Simulation summary

- cell of 16 MgO formula units in the NaCl structure with 8 Zn substituting for Mg, single quasirandom configuration, fully relaxed at zero pressure: PBEsol (remark: not checked against measurements) energy with respect to 0.5 rock-salt MgO + 0.5 wurtzite ZnO 101.4 meV per formula unit